antifluorite Mg2Si
functional: HSE06+D3
static εr: 19
experiment: static permittivity 20